| Formula | Space group | Case | Method | Remark | Formation energy E_f [eV] |
|---|---|---|---|---|---|
| CaMg6Cu6 | C2/m | neutral Cu vacancy (site 2 of 2), 26-atom cell, from the pure elements | HSE06 hybrid DFT | doubtful: it includes the strain energy of another functional's geometry | 1.15 |
| Lu-Rh-Sn compound LuRhSn | P31m | neutral antisite Rh on the Sn sublattice, supercell size: 27 atoms, reference: pure elements | optB88-vdW | doubtful: it includes the strain energy of another functional's geometry | 0.85 |
| Cd6SSe2Te3 | P-4m2 | neutral antisite Cd on the Te sublattice (site 1 of 2), supercell size: 24 atoms, reference: pure elements | r2SCAN meta-GGA | - | 3.35 |
| scandium ruthenium iron carbide ScRuFe2C | P4/mmm | neutral vacant Fe site, supercell size: 30 atoms, reference: pure elements | DFT (PBEsol) | - | 1.25 |
| Hf-Cu-Zn compound Hf6CuZn5 | C2/m | neutral antisite Hf on the Zn sublattice (site 3 of 3), supercell size: 24 atoms, reference: pure elements | r2SCAN meta-GGA | - | 1.60 |
| Sr2RuRhO6 | R-3 | neutral H interstitial, 30-atom cell, from the pure elements | SevenNet-l3i5+D3(BJ) (machine-learned potential) | - | -0.25 |
| scandium nickel phosphide ScNi2P2 | I4/mmm | neutral antisite Ni on the Sc sublattice, supercell size: 25 atoms, reference: pure elements | DFT-LDA | doubtful: it includes the strain energy of another functional's geometry | 3.57 |
| Al5As4Sb | Cm | neutral vacant As site (site 4 of 4), supercell size: 50 atoms, reference: pure elements | r2SCAN+D4 | doubtful: it includes the strain energy of another functional's geometry | 4.55 |
| K3ZrTa2O9 | P-3m1 | neutral K vacancy (site 2 of 2), 45-atom cell, from the pure elements | r2SCAN meta-GGA | - | 5.13 |
| Co-Ni compound CoNi7 | P-6m2 | neutral vacant Ni site (site 3 of 3), nickel-rich, 24 atoms/cell | HSE06 hybrid DFT | doubtful: it includes the strain energy of another functional's geometry | -1.41 |
| Hf4SSe6Te | P3m1 | neutral vacant Hf site (site 2 of 4), supercell size: 36 atoms, reference: pure elements | r2SCAN+SOC | doubtful: it includes the strain energy of another functional's geometry | 8.18 |
| magnesium mercury zinc telluride MgHgZn2Te4 | P3m1 | neutral antisite Zn on the Hg sublattice, supercell size: 32 atoms, reference: pure elements | DFT (PBEsol) | - | -0.58 |
| silver tin selenide Ag4Sn3Se8 | R-3m | neutral vacant Se site (4-fold site), supercell size: 30 atoms, reference: pure elements | r2SCAN meta-GGA | - | 2.42 |
| barium aluminum telluride Ba2AlTe4 | P21/m | neutral vacant Ba site (9-fold site), supercell size: 28 atoms, reference: pure elements | optB88-vdW | doubtful: it includes the strain energy of another functional's geometry | 5.59 |
| CdHgSTe | Pm | neutral antisite Hg on the Cd sublattice (next to 2 S and 2 Te), supercell size: 24 atoms, reference: pure elements | r2SCAN+D3(BJ)-ATM | - | 0.92 |
| barium aluminum tin oxide Ba3AlSn2O9 | P-3m1 | neutral interstitial H, supercell size: 30 atoms, reference: pure elements | r2SCAN-L | doubtful: it includes the strain energy of another functional's geometry | -1.39 |
| strontium nickel germanide SrNiGe2 | R-3m | neutral antisite Ge on the Ni sublattice, supercell size: 32 atoms, reference: pure elements | r2SCAN+rVV10 | - | 1.40 |
| Ca4La2As3O2 | I4/mmm | neutral O interstitial, 44-atom cell, from the pure elements | vdW-DF-C09 | doubtful: it includes the strain energy of another functional's geometry | -5.35 |
| La-Ag-Ga compound La2AgGa2 | C2/m | neutral antisite La on the Ag sublattice, supercell size: 30 atoms, reference: pure elements | SevenNet-0 (machine-learned potential) | - | 0.79 |
| SnGe2Si2 | Imm2 | neutral Ge-on-Sn antisite (site 2 of 2), 30-atom cell, from the pure elements | DFT-LDA | doubtful: it includes the strain energy of another functional's geometry | -0.06 |
| yttrium silver palladium oxide YAgPd6O8 | Pm-3 | neutral vacant Pd site, supercell size: 32 atoms, reference: pure elements | HSE06 hybrid DFT | doubtful: it includes the strain energy of another functional's geometry | 2.35 |
| Au-In-Bi compound AuInBi | P3m1 | neutral Au self-interstitial, supercell size: 36 atoms, reference: pure elements | HSE06 hybrid DFT | doubtful: it includes the strain energy of another functional's geometry | 0.73 |
| strontium mercury germanide Sr2HgGe | Fm-3m | neutral interstitial Ar, supercell size: 32 atoms, reference: pure elements | DFT (PBEsol) | doubtful | 3.71 |
| Ru-Al compound RuAl12 | Im-3 | neutral vacant Al site, aluminum-rich, 26 atoms/cell | MS-PBEl | doubtful: it includes the strain energy of another functional's geometry | 0.96 |